{"formula": "clean (100)-oriented tungsten surface", "case": "one impact of a neutral 25 eV He atom, incident along the normal, on a line that passes 0.77 Å from W at the top and 1.23 Å from W 1.5 Å below the top, slab at 0 K", "xc": "r²SCAN molecular dynamics", "remark": "not checked against measurements; one trajectory, not a mean", "number of broken bonds remaining in the slab": 0.00}